Calculated properties

1. tetragonal C4H12Cl2CoN20 in P4nc, No. 104, pressure: 8 GPa: PET-OMat-S (machine-learned potential) minimum optical phonon frequency ω_min at the Γ point (imaginary modes negative) 88.56 cm-1
2. hcp Ru in P63/mmc, +1.6% biaxial strain in the (0001) plane: r²SCAN minimum optical phonon frequency ω_min at the Γ point (imaginary modes negative) 198.1 cm-1
3. Ga2BN3 in Imm2, at 10 GPa: WC minimum optical phonon frequency ω_min at the Γ point (imaginary modes negative) 183.5 cm-1
4. trigonal Mo2IrO6 in P-3m1, No. 164: GGA-PBEsol (remark: not the ground state) minimum optical phonon frequency ω_min at the Γ point (imaginary modes negative) 147.0 cm-1
5. monoclinic C13H10N4S5 in C2, No. 5, pressure: 1 GPa: r²SCAN+D3(BJ) minimum optical phonon frequency ω_min at the Γ point (imaginary modes negative) -27.84 cm-1
6. orthorhombic WMoPt2 in Cmmm, No. 65: SevenNet-l3i5 (machine-learned potential) minimum optical phonon frequency ω_min at the Γ point (imaginary modes negative) 43.32 cm-1
7. trigonal B6PN3Sb2 in P3m1, No. 156: GGA-PBEsol minimum optical phonon frequency ω_min at the Γ point (imaginary modes negative) -71.16 cm-1
8. tetragonal Ir8Li3ZnGe4 in I4/mmm, No. 139: r²SCAN minimum optical phonon frequency ω_min at the Γ point (imaginary modes negative) 77.44 cm-1
9. orthorhombic NaInTe in Cmcm, No. 63: PET-OMat-S (machine-learned potential) minimum optical phonon frequency ω_min at the Γ point (imaginary modes negative) 33.10 cm-1
10. tetragonal Ru2NiPtSi2 in P4/mmm, No. 123: GGA-PBEsol minimum optical phonon frequency ω_min at the Γ point (imaginary modes negative) 92.95 cm-1
11. Y3PdCd2 in P4/mmm: PET-OMat-S (machine-learned potential) minimum optical phonon frequency ω_min at the Γ point (imaginary modes negative) 58.92 cm-1
12. cubic Nb6AlPb in Pm-3, No. 200: PET-OMAD-S (machine-learned potential) minimum optical phonon frequency ω_min at the Γ point (imaginary modes negative) 83.33 cm-1
13. tetragonal TiCo2Al5 in I4/mmm, No. 139: MACE-MPA-0 (machine-learned potential) minimum optical phonon frequency ω_min at the Γ point (imaginary modes negative) 150.5 cm-1
14. CoInAlSe4 in I-4: SevenNet-0 (machine-learned potential) minimum optical phonon frequency ω_min at the Γ point (imaginary modes negative) 60.17 cm-1
15. tetragonal HfW3N2 in P4mm, No. 99: HSE minimum optical phonon frequency ω_min at the Γ point (imaginary modes negative) 113.2 cm-1
16. tetragonal Ca4Hf3O10 in I4/mmm, No. 139: SevenNet-0 (machine-learned potential) minimum optical phonon frequency ω_min at the Γ point (imaginary modes negative) -140.3 cm-1
17. W2Co3Al in P4/mmm: PET-OMat-S (machine-learned potential) minimum optical phonon frequency ω_min at the Γ point (imaginary modes negative) 91.50 cm-1
18. Li2ScRuO6 in Fm-3m: MACE-MPA-0 (machine-learned potential) minimum optical phonon frequency ω_min at the Γ point (imaginary modes negative) -246.2 cm-1
19. tetragonal Mg4HfAg5 in P4/mmm, No. 123: PET-OMat-S (machine-learned potential) minimum optical phonon frequency ω_min at the Γ point (imaginary modes negative) 43.85 cm-1
20. cubic Lu2Ni2O7 in Fd-3m, No. 227: HISS minimum optical phonon frequency ω_min at the Γ point (imaginary modes negative) 59.85 cm-1
21. tetragonal Nb5MoCo4 in P4/mmm, No. 123: SevenNet-l3i5 (machine-learned potential) minimum optical phonon frequency ω_min at the Γ point (imaginary modes negative) 35.20 cm-1
22. rhombohedral Ru3CuGa4 in R-3m, No. 166: SevenNet-l3i5 (machine-learned potential) minimum optical phonon frequency ω_min at the Γ point (imaginary modes negative) 72.23 cm-1
23. orthorhombic Sc3ZnS in Cmcm, No. 63: GGA-PBEsol minimum optical phonon frequency ω_min at the Γ point (imaginary modes negative) 54.24 cm-1
24. Au2Ag4Sn3 in P-1: PET-OMAD-S (machine-learned potential) minimum optical phonon frequency ω_min at the Γ point (imaginary modes negative) 33.85 cm-1